Simulation summary

Sc2Pd3Al3 [P-4m2] / PBEsol / formation energy: -0.69 eV/atom